Sn2Ge3Si3 [No. 156] / MACE-MPA-0 (machine-learned potential) / stiffness matrix element C44 29.33 GPa
Y4P2Se3 [P-6m2] / MACE-MPA-0 (machine-learned potential) / stiffness matrix element C44 9.81 GPa / VRH Poisson's ratio 0.371 / aggregate compressional wave velocity V_P 4.146 km/s / isotropic aggregate V_S 1.877 km/s / Debye temperature from elastic constants 209.0 K
InBSb2 [No. 160] / PET-OMat-S (machine-learned potential) / stiffness matrix element C44 18.70 GPa / VRH Poisson's ratio 0.346 / H_V (empirical estimate) 2.364 GPa / aggregate compressional wave velocity V_P 3.358 km/s / isotropic aggregate V_S 1.629 km/s / Debye temperature from elastic constants 184.0 K
PbCaVO4 [I4mm] / PET-OMat-S (machine-learned potential) / stiffness matrix element C44 28.25 GPa